Crystal	Symmetry	Case	Method	Remark	Result
β-Si3N4	-	Ge-on-N substitution, charge 0, spin 1/2, on the N site with 3 Si at a mean 1.73 Å, about C3h symmetry, nucleus: N with 3 Si at 1.76 Å, 2.84 Å from the atom with the most spin, mean of 2 alike	DD-PBE0 on HSE06 geometries	this charge is never the stable one	isotropic hyperfine parameter A_iso of ¹⁴N 22.3 MHz; axial part b of the ¹⁴N hyperfine interaction (A∥ = a_iso + 2b) 4.63 MHz; ¹⁴N NQCC -2.30 MHz; spin density integrated over the atom's Voronoi cell 0.099 electrons
AlN	-	C-on-Al substitution, charge -2, spin 1/2, about Cs symmetry, nucleus: N with 4 Al at 1.80 to 2.16 Å, 2.78 Å from the atom with the most spin	r2SCAN on HSE06 geometries	this charge is never the stable one; in a test radical the isotropic part was over 25% off the all-electron value	isotropic hyperfine parameter A_iso of ¹⁴N 13.9 MHz; axial part b of the ¹⁴N hyperfine interaction (A∥ = a_iso + 2b) 2.59 MHz
sinoite (Si2N2O)	-	N-site vacancy complexed with a F-on-O substitution, charge -1, spin 1/2, about C1 symmetry, nucleus: N with 3 Si at 1.69 to 1.82 Å, 1.82 Å from the atom with the most spin	PBEsol on HSE06 geometries	-	isotropic hyperfine parameter A_iso of ¹⁴N 25.1 MHz; axial part b of the ¹⁴N hyperfine interaction (A∥ = a_iso + 2b) 1.92 MHz; ¹⁴N NQCC -1.89 MHz; spin density integrated over the atom's Voronoi cell 0.050 electrons
alpha-Al2O3	R-3c	C on O's site next to N on O's site, charge +1, spin 1, about C1 symmetry, nucleus: N with 1 C at 1.37 Å and 3 Al at 1.90 to 2.05 Å, part of the defect, 1.37 Å from the atom with the most spin	PBEsol on HSE06 geometries	the ground state is unsure	isotropic hyperfine parameter A_iso of ¹⁴N 0.46 MHz; axial part b of the ¹⁴N hyperfine interaction (A∥ = a_iso + 2b) 4.98 MHz; ¹⁴N NQCC 1.64 MHz; spin density integrated over the atom's Voronoi cell 0.369 electrons
GaN	-	N-site vacancy, charge 0, spin 1/2, about Cs symmetry, nucleus: N with 4 Ga at 1.94 to 1.95 Å, 1.95 Å from the atom with the most spin	DD-PBE0 on HSE06 geometries	-	isotropic hyperfine parameter A_iso of ¹⁴N 30.6 MHz; axial part b of the ¹⁴N hyperfine interaction (A∥ = a_iso + 2b) 2.92 MHz; ¹⁴N NQCC 0.17 MHz; spin density integrated over the atom's Voronoi cell 0.067 electrons
h-BN	P63/mmc	interstitial H next to interstitial H, at the measured lattice, charge +1, spin 1/2, about Cs symmetry, nucleus: N with 1 H at 1.03 Å and 3 B at 1.52 to 1.56 Å, 2.28 Å from the atom with the most spin	r2SCAN on HSE06 geometries	this charge is never the stable one; in a test radical the isotropic part was over 25% off the all-electron value	isotropic hyperfine parameter A_iso of ¹⁴N 18.5 MHz; axial part b of the ¹⁴N hyperfine interaction (A∥ = a_iso + 2b) 1.52 MHz
4H-SiC	-	N-on-C substitution complexed with an As-on-Si substitution, 4H polytype, charge +1, spin 1/2, on the hexagonal site of C and the quasi-cubic site of Si, about Cs symmetry, nucleus: N with 3 Si at 1.80 to 1.81 Å, part of the defect, 2.39 Å from the atom with the most spin	r2SCAN on HSE06 geometries	in a test radical the isotropic part was over 25% off the all-electron value	isotropic hyperfine parameter A_iso of ¹⁴N 77.7 MHz; axial part b of the ¹⁴N hyperfine interaction (A∥ = a_iso + 2b) 12.4 MHz
Si	-	interstitial O complexed with a N substitutional, charge 0, spin 1/2, about C1 symmetry, nucleus: N with 3 Si at 1.79 to 1.85 Å, part of the defect, 3.21 Å from the atom with the most spin	r2SCAN on HSE06 geometries	in a test radical the isotropic part was over 25% off the all-electron value	isotropic hyperfine parameter A_iso of ¹⁴N 25.0 MHz; axial part b of the ¹⁴N hyperfine interaction (A∥ = a_iso + 2b) 1.72 MHz
monoclinic HfO2	#14	N-on-O substitution, charge 0, spin 1/2, on the O site with 3 Hf at a mean 2.08 Å, about C1 symmetry, nucleus: N with 3 Hf at 2.10 to 2.18 Å, part of the defect and with the most spin	hybrid DFT (HSE06)	this charge is never the stable one	isotropic hyperfine parameter A_iso of ¹⁴N 16.2 MHz; axial part b of the ¹⁴N hyperfine interaction (A∥ = a_iso + 2b) 36.2 MHz; ¹⁴N NQCC 6.65 MHz; η 0.05; spin density integrated over the atom's Voronoi cell 0.846 electrons; local s-channel spin population (PAW-sphere projection) 0.016 electrons
hexagonal GeO2	-	N-on-O substitution, charge 0, spin 1/2, about C1 symmetry, nucleus: N with 2 Ge at 1.82 to 1.83 Å, part of the defect and with the most spin	DD-PBE0 on HSE06 geometries	-	isotropic hyperfine parameter A_iso of ¹⁴N 28.4 MHz; axial part b of the ¹⁴N hyperfine interaction (A∥ = a_iso + 2b) 41.8 MHz; spin density integrated over the atom's Voronoi cell 0.934 electrons
β-Ga2O3	-	Ga-site vacancy complexed with a N-on-O substitution, charge +3, spin 1/2, on the Ga site with 4 O at a mean 1.84 Å and the O site with 3 Ga at a mean 1.91 Å, about Cs symmetry, nucleus: N with 3 O at 1.32 to 1.33 Å, part of the defect and with the most spin	r2SCAN on HSE06 geometries	in a test radical the isotropic part was over 25% off the all-electron value	isotropic hyperfine parameter A_iso of ¹⁴N 134 MHz; axial part b of the ¹⁴N hyperfine interaction (A∥ = a_iso + 2b) 30.1 MHz